Computed values

Calculations on NiP2O6 (space group C2/c) with r²SCAN+U yield an rms atomic displacement of nickel per Cartesian direction at 298 K of 0.072 angstrom, an rms atomic displacement of phosphorus per Cartesian direction at 298 K of 0.070 angstrom and an rms atomic displacement of oxygen per Cartesian direction at 298 K of 0.097 angstrom.
With r2SCAN meta-GGA, we obtain for Eu2BN2Br (space group R-3m) an rms atomic displacement of europium per Cartesian direction at 298 K of 0.106 angstrom, an rms atomic displacement of boron per Cartesian direction at 298 K of 0.104 angstrom, an rms atomic displacement of nitrogen per Cartesian direction at 298 K of 0.113 angstrom and an rms atomic displacement of bromine per Cartesian direction at 298 K of 0.119 angstrom.
Calculations on Na2O2 (space group P-62m) with r2SCAN meta-GGA yield an rms atomic displacement of sodium per Cartesian direction at 298 K of 0.103 angstrom and an rms atomic displacement of oxygen per Cartesian direction at 298 K of 0.099 angstrom.
Calculations on BaSr2Fe2O6 (space group I4/mmm) with r²SCAN+U yield an rms atomic displacement of barium per Cartesian direction at 298 K of 0.077 angstrom, an rms atomic displacement of strontium per Cartesian direction at 298 K of 0.083 angstrom, an rms atomic displacement of iron per Cartesian direction at 298 K of 0.067 angstrom and an rms atomic displacement of oxygen per Cartesian direction at 298 K of 0.095 angstrom.
Calculations on AlCr2 (space group I4/mmm) with r2SCAN meta-GGA yield an rms atomic displacement of chromium per Cartesian direction at 298 K of 0.060 angstrom and an rms atomic displacement of aluminum per Cartesian direction at 298 K of 0.067 angstrom.
Calculations on La3MnS6 (space group Cmc21) with r²SCAN+rVV10 yield an rms atomic displacement of lanthanum per Cartesian direction at 298 K of 0.103 angstrom, an rms atomic displacement of manganese per Cartesian direction at 298 K of 0.113 angstrom and an rms atomic displacement of sulfur per Cartesian direction at 298 K of 0.115 angstrom.
With r2SCAN meta-GGA, we obtain for InCuPt2 (space group P4/mmm) an rms atomic displacement of platinum per Cartesian direction at 298 K of 0.075 angstrom, an rms atomic displacement of copper per Cartesian direction at 298 K of 0.088 angstrom and an rms atomic displacement of indium per Cartesian direction at 298 K of 0.074 angstrom.
With r²SCAN+rVV10, we obtain for MoCdTeO6 (space group P-42_1m) an rms atomic displacement of cadmium per Cartesian direction at 298 K of 0.097 angstrom, an rms atomic displacement of molybdenum per Cartesian direction at 298 K of 0.090 angstrom, an rms atomic displacement of tellurium per Cartesian direction at 298 K of 0.084 angstrom and an rms atomic displacement of oxygen per Cartesian direction at 298 K of 0.119 angstrom.
Calculations on SnBeAg2S4 (space group I-42m) with r2SCAN meta-GGA yield an rms atomic displacement of silver per Cartesian direction at 298 K of 0.181 angstrom, an rms atomic displacement of beryllium per Cartesian direction at 298 K of 0.113 angstrom, an rms atomic displacement of tin per Cartesian direction at 298 K of 0.101 angstrom and an rms atomic displacement of sulfur per Cartesian direction at 298 K of 0.111 angstrom.
Calculations on AlGaBeSe4 (space group I-4) with r2SCAN meta-GGA yield an rms atomic displacement of beryllium per Cartesian direction at 298 K of 0.106 angstrom, an rms atomic displacement of gallium per Cartesian direction at 298 K of 0.094 angstrom, an rms atomic displacement of aluminum per Cartesian direction at 298 K of 0.093 angstrom and an rms atomic displacement of selenium per Cartesian direction at 298 K of 0.093 angstrom.
Calculations on Ba7TiB6O18 (space group R-3) with r2SCAN meta-GGA yield an rms atomic displacement of barium per Cartesian direction at 298 K of 0.101 angstrom, an rms atomic displacement of titanium per Cartesian direction at 298 K of 0.076 angstrom, an rms atomic displacement of boron per Cartesian direction at 298 K of 0.089 angstrom and an rms atomic displacement of oxygen per Cartesian direction at 298 K of 0.107 angstrom.
Calculations on C15b Laves phase Ni4MgCa with r2SCAN meta-GGA yield an rms atomic displacement of calcium per Cartesian direction at 298 K of 0.082 angstrom, an rms atomic displacement of magnesium per Cartesian direction at 298 K of 0.096 angstrom and an rms atomic displacement of nickel per Cartesian direction at 298 K of 0.079 angstrom.